Simulation summary

When an O atom (bonded to 3 In at 2.06 to 2.17 Å) in amorphous InGaZnO4 quenched at 270 K/ps (sample 5, generated by quenching, no defect introduced) is calculated with DFT-r2SCAN (remark: such values missed their lab check; a learned potential made the glass), the quadrupole coupling C_Q of ¹⁷O is 6.16 MHz and the field-gradient asymmetry η is 0.37.